When CrCsO₂ (space group Fdd2, no. 43) is calculated with r2SCAN+U, the V/N is 18.2 Å3/atom.
We ran DFT (r2SCAN) on Na4SiSe4 (space group P-421c) and found that its G-modulus is 9 GPa and its Young's modulus is 24 GPa.
When BeCoSi (space group Imm2, no. 44) is calculated with DFT (r2SCAN), the G-modulus is 128 GPa and the Young's modulus is 315 GPa.
When Li3OsO4 (space group Fdd2) is calculated with DFT (r2SCAN), the largest atomic magnetic moment is 1.13 Bohr magnetons, the saturation magnetic polarisation J_s is 0.00 T and the energy advantage of parallel spin alignment over the best alternative arrangement is -143 meV per magnetic atom.